LAK on r2SCAN geometries predicts that an In atom (neighbours O at 2.11, 2.17, 2.20 and 2.26 Å; H at 1.92 Å; nearest metal In at 3.16 Å; 1.92 Å from the defect) at interstitial H (charge -1; as H on metal; nearest metals In at 1.9 Å, In at 2.0 Å, Zn at 2.5 Å, In at 3.0 Å and In at 3.6 Å) in amorphous 10:1:1 indium-gallium-zinc oxide (remark: such values missed their lab check, which had only other elements; a learned potential made the glass; usually not the lowest form at this charge) has a quadrupole coupling C_Q of ¹¹⁵In of 202 MHz and a field-gradient asymmetry η of 0.10.

LAK on r2SCAN geometries gives an In atom (with a share of the trapped electrons; neighbours O at 2.10, 2.32, 2.35, 2.39 and 2.47 Å; nearest metal Zn at 2.72 Å; 2.86 Å from the defect) at interstitial H (charge -1; as a hydroxyl; nearest metals Zn at 2.6 Å, In at 2.7 Å, Ga at 2.8 Å, In at 2.9 Å and In at 2.9 Å) in amorphous 5:1:6 indium-gallium-zinc oxide (remark: such values missed their lab check, which had only other elements; a learned potential made the glass; it may ionize in a larger cell; metals trap two of the electrons, and in HSE06 such forms are almost never as stable as charge +1) a quadrupole coupling C_Q of ¹¹⁵In of -400 MHz and a field-gradient asymmetry η of 0.07.